- SrMg4Ag [Cmcm]: r2SCAN meta-GGA mass density 3.09 g/cm3, energy relative to competing phases 53 meV per atom, energy of cohesion 2.01 eV atom⁻¹, DOS at EF 0.61 per eV per atom